Simulation summary

NbAs (space group I4_1md), (114) facet
functional: r2SCAN
surface energy σ: 2.05 J m⁻²

Bi3Ag (space group P3m1)
functional: r2SCAN+rVV10
V/N: 30.9 Å3/atom

Mo3S7 (space group P-1)
functional: r2SCAN+rVV10
density: 4.44 g/cm3
energy relative to competing phases: 10 meV per atom
cohesive energy E_c: 4.84 eV atom⁻¹

SrNaP (space group P-62m), (10-10) facet
functional: r2SCAN
surface energy σ: 0.78 J m⁻²

VIrO3 (space group P2_1)
functional: r2SCAN+U
largest site-resolved magnetic moment: 0.94 μB
saturation magnetization: 0.23 T
spin polarization ratio at the Fermi energy (absolute value): 6 %
E(lowest non-FM order) − E(FM): 8 meV per magnetic atom

Pt8Pd9Fe9 (space group P4/m)
functional: r2SCAN
density: 13.54 g/cm3
energy relative to competing phases: 16 meV per atom
cohesive energy E_c: 5.02 eV atom⁻¹
D(E_F): 0.53 per eV per atom

Ru3Ta2 (space group P-1)
functional: r2SCAN
V/N: 15.3 Å3/atom

SrMn2Ge (space group P4/nmm)
functional: r2SCAN
density: 5.13 g/cm3
energy relative to competing phases: 8 meV per atom
cohesive energy E_c: 3.45 eV atom⁻¹
D(E_F): 0.18 per eV per atom